| formula | system | method | remark | result |
|---|---|---|---|---|
| amorphous multicomponent oxide with In, Ga and Zn cations in a mole ratio of 2:1:1 | O atom (bonded to 3 In and 1 Zn; 3.24 Å from the defect) at interstitial H (charge +1; as a hydroxyl; nearest metals Zn at 2.6 Å, In at 2.6 Å, In at 2.6 Å, Zn at 3.0 Å and Ga at 3.0 Å) | DFT-r2SCAN | such values missed their lab check; a learned potential made the glass | ¹⁷O quadrupole coupling constant (C_Q) -1.98 MHz; asymmetry ηQ of the quadrupole coupling tensor 0.42 |
| low-density a-InGaZnO4 (ρ = 5.53 g/cm³) | O atom (bonded to 2 In and 1 Zn at 2.01 to 2.11 Å), defect-free quenched configuration #8 | r²SCAN with semicore states | such values missed their lab check; a learned potential made the glass | ¹⁷O quadrupole coupling constant (C_Q) 5.08 MHz |
| non-crystalline In2O3 | O atom (bonded to 3 In; 2.72 Å from the defect) at an O vacancy (charge +2; the missing O was bonded to 4 In; nearest metals In at 2.5 Å, In at 2.6 Å, In at 2.6 Å, In at 2.8 Å and In at 3.3 Å) | HSE06 on r²SCAN geometries | such values missed their lab check; a learned potential made the glass | ¹⁷O quadrupole coupling constant (C_Q) 6.09 MHz |
| amorphous multicomponent oxide with In, Ga and Zn cations in a mole ratio of 2:2:1 | O atom (bonded to 1 In and 2 Ga at 1.83 to 2.33 Å), defect-free quenched configuration #2 | LAK on r²SCAN geometries | such values missed their lab check; a learned potential made the glass | ¹⁷O quadrupole coupling constant (C_Q) -4.41 MHz |
| amorphous multicomponent oxide with In, Ga and Zn cations in a mole ratio of 5:1:3 | O atom (bonded to 1 In, 1 Ga and 2 Zn; 2.52 Å from the defect) at an O vacancy holding two H (charge +2; as one H on metal and a hydroxyl; the missing O was bonded to 3 In and 1 Ga; nearest metals Ga at 1.8 Å, In at 2.3 Å, In at 2.3 Å, In at 2.3 Å and In at 3.5 Å) | HSE06 on r²SCAN geometries | such values missed their lab check; a learned potential made the glass | ¹⁷O quadrupole coupling constant (C_Q) 3.24 MHz |